Computed values

| formula | symmetry | system | functional | result |
|---|---|---|---|---|
| MgTaIr$_2$ | Pmmm | - | HSE06 | mean density of states in a window of roughly ±0.2 eV centred on E$_F$ 0.370 states/eV per atom; average Fermi velocity 5.744 10⁵ m/s; G$_{VRH}$ 105.8 GPa; aggregate Young's modulus Y (VRH) 269.7 GPa; Poisson's ratio from the Hill-averaged bulk and shear moduli 0.275; longitudinal acoustic velocity (polycrystalline average) 4.639 km s⁻¹ |
| LaYO$_4$ | P1 | +4.5% biaxial strain in the (010) plane | GGA-PBEsol | energy difference ΔE with respect to the unstrained lattice 28.89 meV atom⁻¹; mean biaxial stress (tension positive) 6.556 GPa |